Computed values

CeFe2P2 (space group I4/mmm, No. 139), point defect Li_Ce, sublattice concentration 1/5 by r2SCAN+SOC => density of electronic states g(E) within roughly 0.4 eV on either side of the Fermi level 1.032 states/eV per atom
Nb2O5 (space group P-1), Co substituting for Nb, 1 in 8 by HSE06 (remark: doubtful) => calculated largest energy gap near the Fermi level 1.374 eV; vs observed: undoped Nb2O5 (phase not stated): band gap 3.48 eV
Zn5STe4 (space group Imm2), (100) surface, 8.4 Å film by vdW-DF2 (remark: doubtful: it includes the strain energy of another functional's geometry) => E_surf 0.26 J/m^2
V5Ru6Zn (space group Cmmm), (010) surface, 12.6 Å film by HSE06 => calculated E_g 0.00 eV
ordered Mg0.4Zn0.6S (space group Imm2, No. 44) by HISS => calculated E_g 4.18 eV
BaSF (space group C2/m, No. 12), point defect La_Ba, sublattice concentration 1/8 by HSE06 => substitutional energy -0.29 eV
Mg2CuInS4(100) surface (space group I-42m, No. 121), 5.6 Å thick film by PBEsol+D3(BJ) => calculated E_g 1.04 eV
Nb2Sn3(110) surface (space group Cmce, No. 64), 11.2 Å thick film by r2SCAN => density of electronic states g(E) within roughly 0.2 eV on either side of the Fermi level 0.500 states/eV per atom
CrPd14Te (space group P4/mmm, No. 123), neutral point defect v_Pd (site 3 of 5), 32-atom cell, μ_i = μ_i(pure element) by OFR2 (remark: doubtful: it includes the strain energy of another functional's geometry) => formation enthalpy 3.62 eV
Cs2SnBrI3(100) surface (space group Immm, No. 71), 8.6 Å thick film by AM05 => conduction band minimum below the vacuum level 2.97 eV
hexagonal perovskite Ba5Nb4O15, point defect Sc_Ba (site 3 of 3), sublattice concentration 1/5 by MACE-MPA-0 (machine-learned potential) => substitutional energy -0.21 eV
MnCo4 (space group I4/m), (110) surface, 7.7 Å film by PET-OMat-S (machine-learned potential) => E_surf 2.75 J/m^2
arsenic selenide (As2Se3) (space group P-3m1, No. 164), sheet, layer count 2 by LDA => conduction band minimum below the vacuum level 4.84 eV
ordered W0.375Mo0.625 (space group Im-3m, No. 229), point defect Pb_Mo (next to 8 Mo), sublattice concentration 1/20 by PBEsol => density of electronic states g(E) within roughly 0.4 eV on either side of the Fermi level 0.546 states/eV per atom
Fe4Al3B2 (space group P4/mmm, No. 123), point defect Si_Al (next to 2 Al, 4 B and 8 Fe), sublattice concentration 1/12 by LDA => density of electronic states g(E) within roughly 0.4 eV on either side of the Fermi level 0.505 states/eV per atom
Ta4GaC3 (space group P63/mmc, No. 194), point defect N_C (site 1 of 2), 16.7% N doping by TM => density of electronic states g(E) within roughly 0.4 eV on either side of the Fermi level 0.316 states/eV per atom